DFT-PBEsol run on ordered W0.5Mo0.5Si2(010) surface in No. 65, 3.9 Å thick film finished: workfunction = 4.63 eV